Relaxed structures from a DFT study of Se on Ge's site at the perfect screw dislocation in Ge (Fd-3m)

They can include metastable forms and reference structures, such as a clean host or a free molecule. Learned potentials proposed many of the starting structures, and made any amorphous part.

The defect in the dipole's cell (Ge575Se), relaxed in r2SCAN:
576
Lattice="21.2816 -19.7002 2.0054 20.7081 19.7002 -2.014 0 0 16.0607" pbc="T T T"
Ge 30.173 10.256 -0.992
Ge 27.84 9.481 -0.759
Ge 13.863 6.909 -0.666
Ge 13.861 9.372 -0.729
Ge 25.527 6.192 -0.559
Ge 16.181 10.209 -0.58
Ge 23.175 10.281 -0.559
Ge 25.483 13.588 -0.595
Ge 18.556 6.137 -0.492
Ge 20.871 6.979 -0.478
Ge 20.856 9.439 -0.517
Ge 16.167 12.671 -0.538
Ge 23.162 12.743 -0.502
Ge 18.485 13.507 -0.458
Ge 18.592 3.679 -0.351
Ge 18.442 15.966 -0.305
Ge 20.757 16.82 -0.291
Ge 40.779 0.391 0.036
Ge 20.705 19.275 -0.033
Ge 5.834 0.466 0.09
Ge 30.077 0.529 0.291
Ge 14.12 -2.938 0.364
Ge 28.005 -2.853 0.423
Ge 5.713 2.914 0.372
Ge 36.069 3.623 0.421
Ge 33.755 2.758 0.549
Ge 8.047 3.664 0.623
Ge 11.827 -6.293 0.748
Ge 11.84 -3.874 0.665
Ge 8.044 6.142 0.719
Ge 30.401 -7.084 0.82
Ge 31.355 6.975 0.894
Ge 10.352 9.41 0.984
Ge 31.361 9.436 0.962
Ge 9.473 -6.984 1.091
Ge 10.36 6.944 1.077
Ge 32.686 -6.247 1.181
Ge 29.007 6.269 1.23
Ge 12.677 10.217 1.226
Ge 32.239 -3.819 1.294
Ge 29.005 3.845 1.314
Ge 26.677 10.29 1.298
Ge 7.058 -2.778 1.445
Ge 12.755 2.797 1.394
Ge 15.05 6.11 1.389
Ge 17.358 9.403 1.443
Ge 24.351 9.468 1.431
Ge 26.672 12.758 1.359
Ge 15.073 3.647 1.54
Ge 22.046 6.165 1.536
Ge 17.371 6.943 1.488
Ge 24.362 7.007 1.461
Ge 19.676 10.243 1.49
Ge 19.66 12.702 1.54
Ge 14.994 13.5 1.456
Ge 21.975 13.544 1.53
Ge 4.742 -3.645 1.575
Ge 26.722 2.911 1.579
Ge 34.738 -2.995 1.697
Ge 10.754 -0.568 1.669
Ge 19.768 2.856 1.692
Ge 22.076 3.704 1.669
Ge 21.935 16.001 1.68
Ge 26.658 0.447 1.892
Ge 17.547 -0.453 2.023
Ge 34.876 -0.524 1.969
Ge 24.398 -0.407 1.971
Ge 37.23 0.343 2.037
Ge 2.283 0.436 2
Ge 12.973 0.369 1.954
Ge 19.85 0.401 1.967
Ge 6.971 -0.344 2.119
Ge 20.027 -16.851 2.293
Ge 22.335 -15.996 2.304
Ge 22.254 -3.701 2.272
Ge 29.558 -3.734 2.275
Ge 17.603 -2.91 2.261
Ge 24.569 -2.857 2.299
Ge 22.314 -13.537 2.433
Ge 19.959 -7.002 2.424
Ge 22.274 -6.159 2.425
Ge 15.293 -3.754 2.373
Ge 37.233 2.809 2.383
Ge 4.545 3.74 2.385
Ge 17.657 -12.766 2.482
Ge 24.629 -12.7 2.501
Ge 17.65 -10.304 2.527
Ge 24.626 -10.241 2.526
Ge 19.968 -9.462 2.475
Ge 15.303 -6.21 2.516
Ge 15.336 -13.607 2.582
Ge 26.929 -6.948 2.576
Ge 10.624 -2.892 2.611
Ge 12.987 -9.493 2.741
Ge 26.941 -9.401 2.657
Ge 12.99 -7.043 2.742
Ge 29.255 -6.155 2.736
Ge 32.561 3.648 2.692
Ge 9.201 3.003 2.756
Ge 32.551 6.117 2.82
Ge 9.102 0.594 3.045
Ge 30.144 0.56 2.979
Ge 30.176 10.267 3.028
Ge 33.955 -7.017 3.21
Ge 8.297 -6.13 3.171
Ge 30.219 2.982 3.235
Ge 11.55 6.111 3.156
Ge 8.313 -3.656 3.287
Ge 11.554 3.64 3.304
Ge 27.852 7.016 3.298
Ge 13.856 9.411 3.283
Ge 27.846 9.477 3.282
Ge 13.869 6.941 3.351
Ge 16.183 10.22 3.432
Ge 25.478 13.577 3.406
Ge 18.548 6.13 3.519
Ge 25.532 6.192 3.464
Ge 20.865 6.974 3.531
Ge 20.852 9.434 3.494
Ge 23.171 10.275 3.453
Ge 16.172 12.681 3.472
Ge 23.159 12.735 3.507
Ge 36.193 -3.737 3.598
Ge 3.533 -2.839 3.643
Ge 16.267 2.819 3.606
Ge 25.557 3.731 3.583
Ge 18.488 13.518 3.557
Ge 38.533 -2.907 3.711
Ge 23.249 2.886 3.696
Ge 18.58 3.67 3.658
Ge 18.442 15.979 3.7
Ge 20.756 16.826 3.721
Ge 28.009 -0.396 3.813
Se 31.908 -2.587 3.905
Ge 3.375 -0.395 3.995
Ge 21.02 -0.424 4.002
Ge 38.513 -0.449 3.972
Ge 16.312 0.371 3.975
Ge 23.308 0.431 3.967
Ge 40.822 0.401 4.011
Ge 20.688 19.281 4.006
Ge 13.992 -0.49 4.088
Ge 5.634 0.457 4.069
Ge 34.007 0.472 4.12
Ge 21.088 -2.879 4.249
Ge 23.52 -16.81 4.281
Ge 18.846 -16.041 4.334
Ge 18.778 -3.73 4.284
Ge 25.896 -3.647 4.305
Ge 28.316 -2.857 4.269
Ge 21.147 -12.727 4.45
Ge 18.795 -6.187 4.425
Ge 14.114 -2.939 4.377
Ge 5.714 2.921 4.387
Ge 18.829 -13.574 4.468
Ge 25.812 -13.502 4.511
Ge 21.143 -10.263 4.485
Ge 23.464 -9.421 4.517
Ge 16.48 -7.026 4.51
Ge 23.46 -6.957 4.457
Ge 25.782 -6.108 4.539
Ge 36.1 3.691 4.46
Ge 14.172 -12.78 4.638
Ge 16.484 -9.485 4.55
Ge 11.779 -3.687 4.641
Ge 33.787 2.883 4.624
Ge 28.134 -12.68 4.68
Ge 14.168 -10.325 4.697
Ge 28.137 -10.219 4.684
Ge 11.78 -6.165 4.749
Ge 31.794 -0.302 4.654
Ge 7.993 3.861 4.676
Ge 8.005 6.282 4.748
Ge 30.454 -6.95 4.831
Ge 30.469 -9.42 4.931
Ge 31.364 6.953 4.899
Ge 10.367 9.441 4.997
Ge 31.359 9.42 4.971
Ge 9.465 -6.967 5.117
Ge 10.359 6.976 5.08
Ge 32.806 -6.207 5.199
Ge 29.051 6.147 5.255
Ge 12.69 10.239 5.263
Ge 26.658 10.314 5.308
Ge 7.067 -2.818 5.424
Ge 12.766 2.757 5.439
Ge 29.063 3.665 5.36
Ge 15.05 6.094 5.397
Ge 24.344 9.468 5.445
Ge 26.652 12.77 5.377
Ge 22.038 6.168 5.548
Ge 17.37 6.937 5.502
Ge 24.353 7.007 5.473
Ge 17.359 9.401 5.454
Ge 19.679 10.241 5.502
Ge 15.022 13.495 5.487
Ge 21.984 13.547 5.542
Ge 33.046 -3.797 5.633
Ge 4.747 -3.663 5.574
Ge 26.738 2.891 5.585
Ge 15.081 3.625 5.556
Ge 19.667 12.703 5.552
Ge 35.28 -2.884 5.729
Ge 9.07 0.549 5.685
Ge 19.76 2.857 5.7
Ge 22.068 3.708 5.676
Ge 21.946 16.008 5.689
Ge 19.827 0.401 5.948
Ge 26.873 0.433 5.853
Ge 17.542 -0.456 5.984
Ge 6.854 -0.39 5.982
Ge 24.543 -0.401 5.971
Ge 35.216 -0.421 6.015
Ge 12.854 0.323 6.117
Ge 2.283 0.435 6.065
Ge 37.471 0.407 6.062
Ge 20.043 -16.843 6.298
Ge 22.352 -15.995 6.311
Ge 22.311 -3.688 6.265
Ge 17.593 -2.91 6.263
Ge 24.655 -2.852 6.27
Ge 22.33 -13.534 6.444
Ge 19.97 -6.986 6.441
Ge 22.288 -6.145 6.438
Ge 15.288 -3.76 6.388
Ge 37.297 2.848 6.393
Ge 4.542 3.738 6.396
Ge 17.675 -12.735 6.501
Ge 24.646 -12.69 6.515
Ge 17.663 -10.279 6.543
Ge 24.64 -10.23 6.54
Ge 19.98 -9.444 6.492
Ge 15.303 -6.217 6.521
Ge 15.36 -13.559 6.612
Ge 26.964 -6.941 6.59
Ge 29.335 -3.653 6.567
Ge 9.202 2.873 6.62
Ge 12.981 -9.493 6.724
Ge 26.967 -9.409 6.669
Ge 12.98 -7.033 6.704
Ge 29.293 -6.121 6.786
Ge 10.621 -3.022 6.775
Ge 32.524 3.661 6.755
Ge 32.532 6.131 6.855
Ge 30.173 10.253 7.036
Ge 10.725 -0.613 7.056
Ge 8.274 -6.126 7.195
Ge 31.774 -0.57 7.204
Ge 11.53 6.11 7.158
Ge 33.97 -6.992 7.276
Ge 8.269 -3.657 7.336
Ge 11.514 3.635 7.283
Ge 27.839 7.029 7.258
Ge 13.869 9.372 7.288
Ge 27.838 9.48 7.264
Ge 31.619 -2.993 7.38
Ge 30.209 2.893 7.409
Ge 13.866 6.91 7.355
Ge 25.479 13.587 7.436
Ge 18.555 6.138 7.536
Ge 25.531 6.181 7.462
Ge 20.87 6.98 7.55
Ge 20.853 9.442 7.513
Ge 16.189 10.205 7.451
Ge 23.172 10.283 7.47
Ge 16.185 12.665 7.496
Ge 23.158 12.745 7.53
Ge 3.554 -2.843 7.647
Ge 16.284 2.826 7.63
Ge 25.553 3.719 7.588
Ge 18.501 13.507 7.576
Ge 36.369 -3.753 7.71
Ge 23.242 2.882 7.696
Ge 18.591 3.679 7.676
Ge 38.645 -2.897 7.785
Ge 18.508 15.963 7.752
Ge 20.8 16.822 7.754
Ge 23.296 0.423 7.922
Ge 3.514 -0.395 8.017
Ge 20.992 -0.424 7.982
Ge 27.871 -0.389 8.008
Ge 16.451 0.379 7.981
Ge 33.914 0.366 8.002
Ge 20.724 19.278 8.003
Ge 14.193 -0.477 8.066
Ge 38.555 -0.442 8.05
Ge 40.831 0.414 8.061
Ge 5.834 0.467 8.117
Ge 21.095 -2.879 8.234
Ge 23.515 -16.807 8.306
Ge 18.89 -16.006 8.348
Ge 18.779 -3.723 8.281
Ge 18.787 -6.182 8.436
Ge 25.774 -3.663 8.378
Ge 14.116 -2.94 8.39
Ge 30.051 0.593 8.417
Ge 5.714 2.916 8.4
Ge 18.852 -13.55 8.48
Ge 25.813 -13.503 8.535
Ge 21.165 -12.713 8.461
Ge 21.152 -10.256 8.497
Ge 23.469 -9.417 8.532
Ge 16.471 -7.024 8.526
Ge 23.46 -6.958 8.471
Ge 28.098 -2.825 8.481
Ge 36.091 3.648 8.462
Ge 16.48 -9.482 8.567
Ge 25.78 -6.123 8.554
Ge 33.776 2.798 8.609
Ge 8.047 3.664 8.65
Ge 14.158 -12.761 8.661
Ge 28.126 -12.665 8.747
Ge 14.151 -10.295 8.713
Ge 28.129 -10.211 8.732
Ge 11.835 -3.876 8.693
Ge 8.046 6.144 8.747
Ge 11.825 -6.295 8.777
Ge 30.469 -6.97 8.869
Ge 31.353 6.983 8.929
Ge 30.467 -9.438 8.956
Ge 10.359 9.412 9.016
Ge 31.36 9.442 8.994
Ge 9.471 -6.986 9.12
Ge 10.361 6.945 9.103
Ge 32.781 -6.165 9.258
Ge 28.991 3.875 9.346
Ge 28.998 6.293 9.26
Ge 12.695 10.183 9.256
Ge 26.676 10.288 9.324
Ge 32.802 -3.687 9.446
Ge 12.755 2.793 9.419
Ge 15.05 6.108 9.414
Ge 26.671 12.757 9.388
Ge 7.05 -2.78 9.477
Ge 17.371 6.94 9.519
Ge 24.363 7.002 9.483
Ge 17.358 9.401 9.478
Ge 24.351 9.464 9.457
Ge 19.675 10.241 9.524
Ge 15.009 13.479 9.494
Ge 4.731 -3.645 9.609
Ge 26.715 2.919 9.609
Ge 15.073 3.644 9.567
Ge 22.046 6.162 9.562
Ge 19.656 12.7 9.582
Ge 21.972 13.542 9.568
Ge 35.131 -2.927 9.681
Ge 10.752 -0.569 9.698
Ge 19.768 2.855 9.717
Ge 22.077 3.701 9.692
Ge 21.935 15.998 9.739
Ge 26.632 0.454 9.914
Ge 17.547 -0.452 10.048
Ge 35.037 -0.479 9.996
Ge 24.375 -0.399 9.997
Ge 2.295 0.437 10.034
Ge 12.973 0.365 9.982
Ge 19.851 0.4 9.989
Ge 6.964 -0.347 10.15
Ge 37.34 0.387 10.068
Ge 20.053 -16.831 10.323
Ge 22.356 -15.98 10.334
Ge 22.238 -3.7 10.289
Ge 17.606 -2.909 10.278
Ge 24.54 -2.847 10.309
Ge 22.271 -6.157 10.45
Ge 15.296 -3.753 10.395
Ge 37.269 2.835 10.415
Ge 4.546 3.735 10.416
Ge 22.328 -13.523 10.462
Ge 17.667 -12.754 10.514
Ge 24.642 -12.685 10.532
Ge 19.971 -9.457 10.504
Ge 19.958 -6.998 10.451
Ge 15.303 -6.209 10.545
Ge 15.347 -13.589 10.616
Ge 17.654 -10.295 10.557
Ge 24.638 -10.225 10.558
Ge 26.954 -6.922 10.614
Ge 29.313 -3.65 10.638
Ge 10.623 -2.894 10.64
Ge 26.954 -9.381 10.692
Ge 32.549 3.658 10.733
Ge 12.988 -9.489 10.772
Ge 12.99 -7.04 10.771
Ge 29.291 -6.125 10.804
Ge 9.198 2.997 10.784
Ge 32.548 6.125 10.856
Ge 30.072 0.625 11.007
Ge 9.098 0.589 11.074
Ge 30.175 10.271 11.059
Ge 8.296 -6.13 11.2
Ge 11.55 6.096 11.18
Ge 33.983 -7.066 11.255
Ge 8.31 -3.656 11.317
Ge 30.194 3.03 11.278
Ge 11.553 3.629 11.329
Ge 27.845 7.026 11.331
Ge 13.859 9.387 11.32
Ge 27.844 9.485 11.314
Ge 31.6 -2.879 11.411
Ge 13.87 6.922 11.383
Ge 25.479 13.573 11.438
Ge 25.526 6.199 11.493
Ge 20.853 9.43 11.526
Ge 16.18 10.211 11.471
Ge 23.172 10.27 11.483
Ge 16.16 12.671 11.522
Ge 23.16 12.731 11.541
Ge 16.267 2.819 11.636
Ge 25.546 3.74 11.612
Ge 18.549 6.127 11.55
Ge 20.867 6.97 11.561
Ge 18.474 13.513 11.601
Ge 36.283 -3.765 11.679
Ge 3.532 -2.844 11.69
Ge 23.241 2.891 11.726
Ge 18.582 3.667 11.687
Ge 38.587 -2.914 11.768
Ge 18.408 15.97 11.784
Ge 20.73 16.817 11.783
Ge 27.941 -0.336 11.878
Ge 38.547 -0.456 12.017
Ge 3.371 -0.399 12.034
Ge 21.008 -0.421 12.031
Ge 16.314 0.371 12.004
Ge 23.292 0.437 11.999
Ge 13.994 -0.49 12.117
Ge 33.97 0.377 12.097
Ge 40.843 0.4 12.052
Ge 5.631 0.451 12.105
Ge 20.677 19.271 12.055
Ge 23.525 -16.81 12.314
Ge 18.762 -3.73 12.306
Ge 21.065 -2.878 12.266
Ge 31.744 -0.552 12.34
Ge 18.873 -16.021 12.366
Ge 25.713 -3.651 12.381
Ge 14.119 -2.938 12.404
Ge 5.708 2.912 12.42
Ge 18.839 -13.563 12.499
Ge 25.808 -13.509 12.542
Ge 21.154 -12.72 12.48
Ge 21.141 -10.261 12.514
Ge 23.458 -9.422 12.548
Ge 16.477 -7.027 12.54
Ge 23.446 -6.961 12.485
Ge 18.79 -6.188 12.452
Ge 28.015 -2.785 12.453
Ge 36.073 3.651 12.484
Ge 16.483 -9.485 12.581
Ge 25.762 -6.117 12.57
Ge 33.754 2.808 12.637
Ge 14.17 -12.778 12.671
Ge 28.128 -12.697 12.71
Ge 14.167 -10.324 12.729
Ge 28.125 -10.241 12.715
Ge 11.782 -3.686 12.669
Ge 7.989 3.847 12.706
Ge 11.781 -6.164 12.779
Ge 7.996 6.264 12.778
Ge 30.449 -6.999 12.883
Ge 31.358 6.961 12.932
Ge 30.453 -9.46 12.967
Ge 10.358 9.393 13.021
Ge 31.357 9.426 13.003
Ge 9.466 -6.963 13.148
Ge 10.354 6.94 13.106
Ge 32.8 -6.311 13.233
Ge 32.825 -3.894 13.309
Ge 29.042 6.162 13.292
Ge 12.677 10.193 13.298
Ge 26.659 10.314 13.343
Ge 29.044 3.686 13.403
Ge 15.049 6.091 13.435
Ge 26.656 12.769 13.409
Ge 7.071 -2.82 13.459
Ge 12.766 2.755 13.47
Ge 17.371 6.933 13.535
Ge 24.352 7.008 13.506
Ge 17.358 9.396 13.49
Ge 24.345 9.468 13.477
Ge 19.679 10.237 13.535
Ge 14.972 13.487 13.523
Ge 4.753 -3.667 13.613
Ge 26.714 2.922 13.628
Ge 15.082 3.622 13.59
Ge 22.037 6.168 13.581
Ge 19.663 12.699 13.587
Ge 21.981 13.543 13.575
Ge 35.086 -2.951 13.682
Ge 9.07 0.546 13.717
Ge 19.759 2.857 13.733
Ge 22.066 3.71 13.711
Ge 21.944 16.004 13.73
Ge 26.831 0.476 13.915
Ge 17.54 -0.455 14.018
Ge 35.171 -0.486 14.012
Ge 6.855 -0.392 14.016
Ge 24.511 -0.391 14.012
Ge 19.825 0.402 13.984
Ge 12.857 0.321 14.148
Ge 2.273 0.424 14.106
Ge 37.43 0.37 14.077
Ge 20.049 -16.846 14.332
Ge 22.353 -15.999 14.345
Ge 22.229 -3.693 14.308
Ge 17.593 -2.91 14.295
Ge 24.531 -2.842 14.334
Ge 15.287 -3.759 14.42
Ge 37.275 2.817 14.416
Ge 4.531 3.721 14.429
Ge 22.326 -13.54 14.475
Ge 17.661 -12.754 14.532
Ge 24.639 -12.702 14.546
Ge 19.969 -9.455 14.523
Ge 19.956 -6.996 14.471
Ge 22.27 -6.153 14.468
Ge 15.343 -13.589 14.641
Ge 17.652 -10.294 14.574
Ge 24.625 -10.244 14.569
Ge 26.935 -6.969 14.616
Ge 15.303 -6.216 14.553
Ge 29.188 -3.663 14.552
Ge 26.948 -9.434 14.696
Ge 12.98 -7.032 14.736
Ge 9.202 2.87 14.654
Ge 12.98 -9.492 14.756
Ge 29.25 -6.145 14.804
Ge 10.629 -3.022 14.806
Ge 32.51 3.643 14.766
Ge 32.526 6.118 14.877
Ge 31.713 -0.621 14.967
Ge 31.515 -3.035 15.138
Ge 10.727 -0.613 15.087
Ge 8.276 -6.125 15.227
Ge 11.528 6.103 15.193
Ge 33.947 -7.051 15.303
Ge 11.514 3.63 15.317
Ge 27.839 7.03 15.3
Ge 8.277 -3.657 15.368
Ge 30.205 2.867 15.424
Ge 25.545 3.735 15.635
Ge 3.553 -2.846 15.683
Ge 16.285 2.826 15.665
Ge 23.237 2.889 15.736
Ge 36.113 -3.765 15.76
Ge 38.466 -2.923 15.826
Ge 20.989 -0.423 16.023
Ge 27.855 -0.407 16.033
Ge 33.827 0.314 15.959
Ge 16.452 0.379 16.016
Ge 23.291 0.431 15.972
Ge 14.193 -0.475 16.1
Ge 38.484 -0.468 16.089
Ge 3.514 -0.398 16.052
Ge 23.505 -16.819 16.341
Ge 18.763 -3.726 16.326
Ge 21.071 -2.877 16.292
Ge 18.871 -16.026 16.374
Ge 25.702 -3.683 16.384
Ge 18.839 -13.568 16.51
Ge 21.152 -12.727 16.491
Ge 21.14 -10.269 16.528
Ge 23.44 -6.973 16.499
Ge 18.784 -6.186 16.47
Ge 25.796 -13.525 16.566
Ge 16.475 -9.488 16.598
Ge 23.456 -9.431 16.562
Ge 16.468 -7.029 16.558
Ge 25.755 -6.14 16.577
Ge 14.15 -12.772 16.689
Ge 14.148 -10.303 16.742
Ge 28.106 -12.7 16.776
Ge 28.096 -10.257 16.758
Ge 30.432 -9.522 16.97
